Calculated properties

r²SCAN+rVV10 run on Cs7Cd3Br13 (I4/mcm) finished: in-plane (ab) hole effective mass = 7.5 mₑ, hole effective mass along c = 4.7 mₑ
DFT (r2SCAN) run on AgAuO2 (Pmna) finished: hole effective mass along the a axis = 1.0 mₑ, b-axis hole effective mass = 1.4 mₑ, hole effective mass along c = 2.8 mₑ
r²SCAN+rVV10 run on C7H4O2SZn (C2/c) finished: hole effective mass along c = 1.9 mₑ, b-axis hole effective mass = 4.9 mₑ
r²SCAN+rVV10 run on C10H13Cl2NO4 (P-1) finished: effective hole mass m_h parallel to [10−1] = 2.4 mₑ, m*_h (4° off [101]) = 7.4 mₑ, hole effective mass m_h* at 3° from the b* axis = 28 mₑ
DFT (r2SCAN) run on Na3Y2(BO3)3 (Amm2) finished: hole effective mass along the a axis = 1.7 mₑ, hole effective mass along c = 2.7 mₑ, b-axis hole effective mass = 6.5 mₑ
DFT (r2SCAN) run on SrAl2Ge2O8 (P-3) finished: in-plane (ab) hole effective mass = 7.3 mₑ
DFT (r2SCAN) run on CrPaO5 (C2) finished: b-axis hole effective mass = 2.6 mₑ, hole effective mass along c = 5.7 mₑ
DFT (r2SCAN) run on BeO (I4/m) finished: in-plane (ab) hole effective mass = 3.7 mₑ, hole effective mass along c = 0.79 mₑ
r²SCAN+rVV10 run on C10H12N8S2Zn (C2/c) finished: b-axis hole effective mass = 15 mₑ
r²SCAN+rVV10 run on AgSbS2 (silver antimony disulfide) (P21/m) finished: m*_h (3° off [10−1]) = 0.50 mₑ, b-axis hole effective mass = 0.99 mₑ, m*_h (11° off [101]) = 1.0 mₑ
r²SCAN+rVV10 run on Rb3UNp2Se6 (C2/m) finished: hole effective mass along the a axis = 1.0 mₑ, b-axis hole effective mass = 2.1 mₑ, hole effective mass perpendicular to the ab plane = 29 mₑ
DFT (r2SCAN) run on LaCdPO (R-3m) finished: in-plane (ab) hole effective mass = 0.44 mₑ, hole effective mass along c = 3.0 mₑ
r²SCAN+rVV10 run on VS2Br2 (P-1) finished: m*_h (7° off [10−1]) = 2.7 mₑ, m*_h (9° off [1−11]) = 5.3 mₑ, m*_h (29° off [111]) = 6.9 mₑ
r²SCAN+U+rVV10 run on MnPaCl6 (P-31m) finished: in-plane (ab) hole effective mass = 36 mₑ, hole effective mass along c = 11 mₑ
DFT (r2SCAN) run on BaZn(CN2)2 (Pbca) finished: hole effective mass along c = 3.8 mₑ, hole effective mass along the a axis = 4.9 mₑ, b-axis hole effective mass = 11 mₑ
DFT (r2SCAN) run on Ba2ZnF8 (C2/m) finished: hole band mass in a direction inclined at 5° to [001] = 4.8 mₑ, m_h* (5° from a*) = 13 mₑ, b-axis hole effective mass = 35 mₑ
DFT (r2SCAN) run on Sr2AlO3F (P4/nmm) finished: in-plane (ab) hole effective mass = 0.88 mₑ
DFT (r2SCAN) run on Li2PbGeSe4 (Cm) finished: b-axis hole effective mass = 0.57 mₑ, m_h at 9° to the (001) plane normal = 0.63 mₑ, m_h at 9° to [100] = 1.3 mₑ
r²SCAN+rVV10 run on K2PtBr4 (potassium bromoplatinite) (P4/mmm) finished: in-plane (ab) hole effective mass = 8.3 mₑ, hole effective mass along c = 1.9 mₑ
r²SCAN+rVV10 run on Rb3Y2ScSe6 (C2/m) finished: hole effective mass along the a axis = 0.50 mₑ, b-axis hole effective mass = 0.51 mₑ, hole effective mass perpendicular to the ab plane = 3.8 mₑ
DFT (r2SCAN) run on Ag2Mg3F8 (C2/m) finished: m_h at 13° to [100] = 13 mₑ, m_h at 13° to the (001) plane normal = 23 mₑ, b-axis hole effective mass = 41 mₑ
DFT (r2SCAN) run on CuAsS2 (Pna21) finished: hole effective mass along c = 0.76 mₑ, hole effective mass along the a axis = 1.1 mₑ, b-axis hole effective mass = 6.2 mₑ
DFT (r2SCAN) run on KAg(NO3)2 (silver potassium nitrate) (C2/c) finished: m*_h (17° off [101]) = 9.6 mₑ, b-axis hole effective mass = 18 mₑ, m*_h (3° off [10−1]) = 49 mₑ
r²SCAN+U run on Ba3CoScO6 (R-3c) finished: in-plane (ab) hole effective mass = 11 mₑ, hole effective mass along c = 4.6 mₑ
r²SCAN+rVV10 run on AuTeBr8 (P-1) finished: m*_h (16° off [10−1]) = 5.7 mₑ, hole effective mass m_h* at 17° from the b* axis = 14 mₑ, m*_h (15° off [101]) = 26 mₑ
r²SCAN+U run on TmMoO4 (C2/c) finished: hole band mass in a direction inclined at 11° to [001] = 3.0 mₑ, m_h* (11° from a*) = 18 mₑ, b-axis hole effective mass = 29 mₑ
r²SCAN+U run on PbVO(PO4) (P-1) finished: hole mass m_h at 4° off the b-axis = 1.5 mₑ, m_h* (12° from a*) = 20 mₑ, m*_h (23° off [10−1]) = 33 mₑ
r²SCAN+rVV10 run on SrCaMgP2 (Cmc21) finished: hole effective mass along c = 0.27 mₑ, b-axis hole effective mass = 1.2 mₑ, hole effective mass along the a axis = 1.5 mₑ
DFT (r2SCAN) run on AgMgVO4 (Pnma) finished: b-axis hole effective mass = 1.7 mₑ, hole effective mass along the a axis = 4.0 mₑ, hole effective mass along c = 7.5 mₑ
DFT (r2SCAN) run on Ge2Ta2O8(SO4) (Cc) finished: hole effective mass along c = 3.6 mₑ, b-axis hole effective mass = 7.1 mₑ
DFT (r2SCAN) run on K2IrF6 (potassium hexafluoroiridate(IV)) (P-3m1) finished: in-plane (ab) hole effective mass = 12 mₑ
DFT (r2SCAN) run on KHoP4O12 (C2/c) finished: hole band mass in a direction inclined at 4° to [001] = 3.6 mₑ, m_h* (4° from a*) = 28 mₑ